First-principles data

When the reaction GeH4(g) → GeH3* + H* (dissociative adsorption) at the two atoms of one dimer (bare Si and bare Si) on otherwise hydrogen-terminated Si(001) 2x1 surface (cell cross-section 2.36 nm² parallel to the surface) is calculated with r2SCAN+rVV10, the ZPE correction to the activation barrier, relative to the adsorbed state is -0.02 eV, the difference in zero-point energy between the transition state and the separated reactants is 0.00 eV, the ZPE(adsorbed state before reaction) − ZPE(separated reactants) is 0.03 eV and the change in zero-point energy from the separated reactants to the product is 0.05 eV.